DFT results

3C-SiC in F-43m, #216, platinum-for-silicon substitution by DD-RSH-CAM -> emission linewidth at 300 K for hole capture by the 0 charge state 0.38 eV
beta-Ga₂O₃, bromine-for-oxygen substitution, 4i Wyckoff site, 3 Ga neighbours, mean distance 1.91 Å by DD-RSH-CAM (remark: the carriers may be the host's own; a charge may not be stable; this method missed its lab check on levels) -> emission FWHM at 300 K for electron capture in charge state +2 0.66 eV
In3AlAs4 in P-43m, Mo on In's site, an ordered alloy by HSE06 -> emission linewidth at 300 K for hole capture by the 0 charge state 0.25 eV
hexagonal GaN, silicon-for-nitrogen substitution by HSE06 (remark: not checked against measurements) -> emission linewidth at 300 K for hole capture by the -1 charge state 0.45 eV
zinc-blende GaAs in F-43m, Mo on Ga's site by DD-RSH-CAM -> emission linewidth at 300 K for hole capture by the 0 charge state 0.29 eV
diamond cubic Si in Fd-3m, Ta on Si's site by HSE06 -> emission linewidth at 300 K for hole capture by the -1 charge state 0.17 eV
Pb₂ZrTiO₆ in R3m, #160, arsenic-for-lead substitution, lattice site of multiplicity 3 and Wyckoff letter a, bonded to 9 O, bond lengths averaging 2.77 Å by DD-RSH-CAM (remark: this method missed its lab check on levels) -> emission linewidth at 300 K for hole capture by the 0 charge state 0.64 eV
cubic GaP, tin-for-phosphorus substitution by DD-RSH-CAM (remark: this method missed its lab check on levels) -> emission FWHM at 300 K for electron capture in charge state 0 0.31 eV
wurtzite BeO, interstitial molybdenum by HSE06 (remark: a lower state may be missing; this method missed its lab check on levels) -> emission FWHM at 300 K for electron capture in charge state +2 0.85 eV
2H-WSe₂, interstitial nickel by HSE06 (remark: a lower state may be missing; this method missed its lab check on levels) -> emission FWHM at 300 K for electron capture in charge state +1 0.23 eV
tetragonal PbTiO3 in P4mm, Ru on Pb's site by DD-RSH-CAM -> emission FWHM at 300 K for electron capture in charge state +1 0.69 eV
cubic BAs in F-43m, #216, hydrogen-for-arsenic substitution by DD-RSH-CAM -> emission linewidth at 300 K for hole capture by the -1 charge state 0.22 eV
t-HfO₂, chromium-for-hafnium substitution by DD-RSH-CAM (remark: this method missed its lab check on levels) -> emission linewidth at 300 K for hole capture by the -2 charge state 0.84 eV
m-ZrO₂, cerium-for-zirconium substitution by HSE06 (remark: not checked against measurements) -> emission linewidth at 300 K for hole capture by the -1 charge state 0.69 eV
zinc-blende BP in F-43m, interstitial C by HSE06 (remark: a lower state may be missing; this method missed its lab check on levels) -> emission FWHM at 300 K for electron capture in charge state +1 0.27 eV
wurtzite AlN in P63mc, Ni on Al's site by HSE06 (remark: this method missed its lab check on levels) -> emission FWHM at 300 K for electron capture in charge state 0 0.61 eV
ordered Sc₀.₁₂₅Al₀.₈₇₅N in Cm, #8, titanium-for-aluminum substitution, ordered alloy, Wyckoff position 2a, coordinated by 4 N at an average distance of 1.91 Å by HSE06 (remark: this method missed its lab check on levels) -> emission linewidth at 300 K for hole capture by the 0 charge state 0.63 eV
rhombohedral BaTiO3 in R3m, interstitial H by HSE06 (remark: a lower state may be missing; not checked against measurements) -> emission linewidth at 300 K for hole capture by the 0 charge state 0.63 eV
B3 AlAs, interstitial nitrogen by HSE06 (remark: a lower state may be missing; this method missed its lab check on levels) -> emission linewidth at 300 K for hole capture by the -1 charge state 0.43 eV
MgAl2O4 spinel in Fd-3m, Hf on Mg's site by HSE06 -> emission linewidth at 300 K for hole capture by the +1 charge state 0.83 eV
rock-salt MgO, cobalt-for-magnesium substitution by HSE06 (remark: this method missed its lab check on levels) -> emission linewidth at 300 K for hole capture by the -1 charge state 0.76 eV
beta-Si₃N₄ in P6₃/m, #176, boron-for-silicon substitution by DD-RSH-CAM (remark: this method missed its lab check on levels) -> emission FWHM at 300 K for electron capture in charge state 0 0.76 eV
ordered In₀.₁₂₅Al₀.₈₇₅N in Cm, #8, ruthenium-for-aluminum substitution, atomically ordered alloy, substitution at the 4b Wyckoff site, 4 neighbouring N atoms, average site–N distance 1.90 Å by DD-RSH-CAM -> emission linewidth at 300 K for hole capture by the 0 charge state 0.61 eV
ordered InAs₀.₂₅P₀.₇₅ in P-43m, #215, interstitial ruthenium, chemically ordered alloy by HSE06 (remark: a lower state may be missing; this method missed its lab check on levels) -> emission linewidth at 300 K for hole capture by the 0 charge state 0.29 eV